Calculated properties

r2SCAN predicts that Sr2GeO4 [Pna21] has a shear modulus of 44.7 GPa, a Young's modulus of 114 GPa, a Poisson ratio (ν) of 0.28, a density of 4.96 g/cc, a bulk modulus (K) of 84.4 GPa and an A_U of 0.14.